Calculated properties

Task: estimate the HSE06 result for the C_O substitutional defect in an Mo(110)/amorphous Al$_{2}$O$_{3}$/Mo(110) metal-insulator-metal stack (in the electrode's outer plane at interface 1, at a site bonded to 1 Al + 3 Mo, 8.9×10¹³ per cm²) (remark: one site in one model; the defect moves or rebonds away from this site; another form of the defect shifts it differently; only its sign was checked against measurements).
Answer: change in electron barrier height, ΔΦ$_{B}$,n (positive = higher EWF) 0.04 eV

Q: What does harmonic transition-state theory on optB88-vdW//rev-vdW-DF2 give for the reaction CH3C* → CH3* + C* on Sc/Si-terminated ScSi(010) (axes c < a < b) (remark: the same calculation in rev-vdW-DF2 missed its lab check on barriers)?
A: The lg(k$_{fwd}$/s⁻¹) at 200 °C is -1.0, the lg(k$_{fwd}$/s⁻¹) at 300 °C is 1.6 and the lg(k$_{fwd}$/s⁻¹) at 400 °C is 3.4.

Task: estimate the HSE06 ΔSCF on r2SCAN+rVV10 geometries result for a Sn atom (bonded to 4 F, and to 2 O of the surface) of intact adsorbed SnF4 on (0001)-oriented α-Al$_{2}$O$_{3}$ with its surface hydroxylated to 15.3 bridging OH per nm² (coverage 0.73 per nm²) (remark: not checked against measurements; at best metastable, as a reacted form is lower; a bond of the surface opens).
Answer: ΔBE(Sn 3d5/2) vs. gas-phase SnF$_{4}$ (reference Sn bonded to 4 F) -4.95 eV

Q: What does RPBE//rev-vdW-DF2 give for the elementary step CH$_{3}$OH* + Cl* → CH$_{3}$O* + HCl* on Ir(111) (remark: not checked against measurements)?
A: The surface reaction energy ΔE, each adsorbate in its own cell is 1.32 eV.